First-principles data

Calculations on hydrolytic Si–O scission aided by H3PO4(aq) in the Si(CH3)2(OH)-OSi(OH)3 cluster representing a low-k SiCOH dielectric (3 additional explicit waters, etchant concentration 1 mol/L, direct mechanism with no adduct formation, alternative to the lowest-energy path located) with ωB97M-V/C-PCM//B3LYP-D4 (remark: this method missed its lab check) yield an overall free-energy barrier ΔG‡ (25 °C, largest climb from the reactants or any earlier minimum) of 110.9 kJ mol⁻¹. With ωB97M-V/SMD//B3LYP-D4, we obtain for the aqueous-phase peroxyacetic acid oxidation of the Si-H bond in a Si(GeH3)2(OH)-H cluster representing SiGe (alternative to the lowest reaction path found, via single-step oxidation, 3 extra explicit waters, c(etchant) = 1 mol/L) (remark: this method missed its lab check; probably too high, as this functional overestimates saddles with a long O-O bond) an overall free-energy barrier ΔG‡ (25 °C, largest climb from the reactants or any earlier minimum) of 128.0 kJ mol⁻¹. Calculations on the aqueous cleavage of the Si-N bond of Si(OH)3-NHSiF3 (a cluster model of silicon nitride) by water (3 further explicit waters, in pure water, associative path) with ωB97M-V/C-PCM//B3LYP-D4 (remark: this method missed its lab check; ωB97M-V's Si-N barriers are far below those from measured etch rates) yield an overall free-energy barrier ΔG‡ (25 °C, largest climb from the reactants or any earlier minimum) of 94.4 kJ mol⁻¹ and a log10 of the reaction rate per bond in 1/s from the Eyring equation for pure water at 25 °C of -3.7. Calculations on the aqueous cleavage of the Si-F bond of Si(OSiH3)3-F (a cluster model of fluorinated SiO2) by HO2⁻ (keeping its O-O bond) (3 further explicit waters, etchant at 1 mol/L, associative path) with PBE0-D3(BJ)/SMD//B3LYP-D4 (remark: this method missed its lab check) yield an overall free-energy barrier ΔG‡ (25 °C, largest climb from the reactants or any earlier minimum) of 34.5 kJ mol⁻¹ and a common logarithm of the transition-state theory (TST) rate per bond per second in 1 molar etchant at 25 °C of 6.7. Calculations on Si–N bond cleavage by F⁻ in the silicon nitride cluster model Si(NH2)F2-N(SiH3)2 in aqueous solution (3 additional explicit waters, etchant concentration 1 mol/L, associative mechanism, alternative to the lowest-energy path located) with ωB97M-V/C-PCM//B3LYP-D4 (remark: this method missed its lab check; ωB97M-V's Si-N barriers are far below those from measured etch rates) yield an overall free-energy barrier ΔG‡ (25 °C, largest climb from the reactants or any earlier minimum) of 70.6 kJ mol⁻¹. With ωB97M-V/C-PCM//B3LYP-D4, we obtain for Si-N bond breaking by HF (aqueous, SiO_xN_y cluster model Si(OSiH3)2(NH2)-NHSiH3) (3 additional explicit waters, etchant concentration 1 mol/L, associative mechanism, alternative to the lowest-energy path located) (remark: this method missed its lab check; ωB97M-V's Si-N barriers are far below those from measured etch rates) an overall free-energy barrier ΔG‡ (25 °C, largest climb from the reactants or any earlier minimum) of 62.9 kJ mol⁻¹. Calculations on Si-O bond breaking by HF(aq) in SiO2 modeled as a Si(OSiH3)(OH)2-OSiH3 cluster (4 extra explicit H2O, [etchant] = 1 M, associative pathway) with LC-ωPBE-D3(BJ)/SMD//B3LYP-D4 (remark: this method missed its lab check) yield an overall free-energy barrier ΔG‡ (25 °C, largest climb from the reactants or any earlier minimum) of 64.1 kJ mol⁻¹ and a common logarithm of the transition-state theory (TST) rate per bond per second in 1 molar etchant at 25 °C of 1.6. Calculations on Si-O bond breaking by HF (aqueous, SiO_xN_y cluster model Si(NH2)3-OSiH3) (3 extra explicit H2O, [etchant] = 1 M, associative pathway) with ωB97M-V/C-PCM//B3LYP-D4 (remark: this method missed its lab check; probably overstates the barrier, as another protonated group would leave first) yield a ΔG‡ at 25 °C (maximum rise in G from the reactants or any prior on- or off-path minimum) of 76.3 kJ mol⁻¹ and a common logarithm of the transition-state theory (TST) rate per bond per second in 1 molar etchant at 25 °C of -0.6.